Relaxed structures from a DFT study of the aqueous equilibrium [Pd(C3H4N2)(H2O)3]²⁺ + C3H4N2 ⇌ [Pd(C3H4N2)2(H2O)2]²⁺ + H2O; ligand, in any protonation state: imidazole

They can include metastable forms and fragments. Learned potentials proposed many of the starting structures.

A dissolved species (6 C, 12 H, 4 N, 2 O and 1 Pd atoms, charge +2, singlet), relaxed in B3LYP-D4 in a continuum of water:
25
pbc="F F F"
Pd -0.042 1.316 -0.202
C -2.187 -2.137 -1.084
C -1.064 -1.356 -1.164
N -1.304 -0.191 -0.458
C -2.536 -0.261 0.044
N -3.09 -1.428 -0.323
H -2.418 -3.115 -1.496
H -0.12 -1.542 -1.668
H -3.027 0.495 0.653
C 3.186 -1.139 0.7
C 2.581 -0.148 -0.027
N 1.308 0.035 0.483
C 1.139 -0.821 1.488
N 2.263 -1.541 1.639
H 4.175 -1.583 0.631
H 2.959 0.437 -0.861
H 0.243 -0.937 2.093
O 1.315 2.895 0.009
O -1.5 2.656 -0.876
H -1.152 3.532 -1.118
H 0.89 3.74 0.24
H -1.987 2.341 -1.659
H 2.402 -2.265 2.343
H 1.996 2.75 0.69
H -4.031 -1.732 -0.072

A dissolved species (6 C, 12 H, 4 N, 2 O and 1 Pd atoms, charge +2, singlet), relaxed in B3LYP-D4 in a continuum of water:
25
pbc="F F F"
Pd -0.332 1.136 -0.63
C 0.326 -2.899 -1.415
C -0.305 -1.884 -0.745
N 0.189 -0.685 -1.227
C 1.099 -0.96 -2.16
N 1.199 -2.293 -2.291
H 0.231 -3.979 -1.346
H -1.065 -1.927 0.03
H 1.676 -0.236 -2.73
C 0.85 -0.233 3.113
C 1.09 0.037 1.791
N -0.068 0.566 1.25
C -0.989 0.612 2.21
N -0.456 0.135 3.347
H 1.484 -0.647 3.892
H 1.99 -0.106 1.201
H -2.01 0.973 2.107
O -0.541 1.732 -2.624
O -0.874 3.069 -0.052
H -1.124 1.151 -3.145
H -1.838 3.172 0.042
H -0.949 0.062 4.237
H -0.906 2.629 -2.719
H -0.499 3.343 0.804
H 1.823 -2.77 -2.941

A dissolved species with 12 outer waters (6 C, 36 H, 4 N, 14 O and 1 Pd atoms, charge +2, singlet), relaxed in B3LYP-D4 in a continuum of water:
61
pbc="F F F"
Pd 0.474 -0.035 1.094
C 2.174 -3.775 0.409
C 1.245 -2.951 0.995
N 1.542 -1.651 0.629
C 2.619 -1.687 -0.152
N 3.023 -2.959 -0.302
H 2.299 -4.854 0.442
H 0.41 -3.19 1.647
H 3.105 -0.829 -0.608
C 1.86 -0.844 4.949
C 2.04 -0.758 3.593
N 0.848 -0.339 3.03
C -0.03 -0.18 4.021
N 0.556 -0.479 5.191
H 2.54 -1.128 5.748
H 2.922 -0.961 2.992
H -1.062 0.144 3.913
O 0.116 0.242 -0.917
O -0.717 1.588 1.57
H -0.774 -0.178 -1.132
H -1.587 1.473 1.097
H 0.093 -0.437 6.12
H 0.043 1.202 -1.21
H -0.306 2.432 1.214
H 3.839 -3.267 -0.866
O -4.299 4.884 -2.545
H -4.001 5.642 -2.017
H -5.236 4.782 -2.313
O -1.014 -3.384 -1.597
H -0.291 -3.393 -0.948
H -1.551 -4.162 -1.379
O -0.075 2.68 -1.907
H 0.32 2.498 -2.796
H -1.052 2.763 -2.048
O 1.388 -0.692 -3.237
H 1.002 -0.472 -2.361
H 0.805 -1.379 -3.596
O -0.65 -0.39 7.742
H -0.99 0.485 7.985
H -1.413 -0.982 7.837
O 0.378 3.777 0.536
H 0.361 3.497 -0.41
H 1.317 3.862 0.763
O -2.988 1.108 0.199
H -2.822 0.267 -0.287
H -3.809 0.976 0.696
O -2.776 2.627 -2.131
H -3.003 2.212 -1.269
H -3.344 3.426 -2.234
O 1.051 1.852 -4.267
H 0.458 1.85 -5.033
H 1.159 0.901 -4.019
O -2.173 -0.904 -1.492
H -1.864 -1.84 -1.555
H -2.288 -0.56 -2.412
O -2.352 0.51 -3.836
H -1.435 0.618 -4.134
H -2.542 1.329 -3.319
O 5.205 -3.859 -1.835
H 6.071 -3.574 -1.501
H 5.181 -3.537 -2.751
